Computed values

We ran PBE0 on orthorhombic AlO4RbSi in Pna21, no. 33 and found that its net magnetic moment μ is 0.00 μ_B/atom.

When tetragonal Ho2O2Se in I4/mmm, no. 139 is calculated with r²SCAN (remark: 4f moments left out), the net magnetic moment μ is 0.00 μ_B/atom.

We ran r²SCAN on orthorhombic FeNdRu in Imma, no. 74 (remark: 4f moments left out; the magnetic order is undecided) and found that its net magnetic moment μ is 0.95 μ_B/atom.

When orthorhombic Ni5Zn3 in Cmmm, no. 65 is calculated with r²SCAN, the net magnetic moment μ is 0.14 μ_B/atom.

When hexagonal BaCF2O3Zn in P63/m, no. 176 is calculated with r²SCAN, the net magnetic moment μ is 0.00 μ_B/atom.

We ran r²SCAN+rVV10 on tetragonal SnF4 (tin(IV) fluoride) in I4/mmm, no. 139 and found that its net magnetic moment μ is 0.00 μ_B/atom.

We ran r²SCAN+U on tetragonal CrOF3 (chromium oxide trifluoride) in P41, no. 76 and found that its net magnetic moment μ is 0.20 μ_B/atom.

When monoclinic GaGe2Na5 in P21/m, no. 11 is calculated with r²SCAN, the net magnetic moment μ is 0.00 μ_B/atom.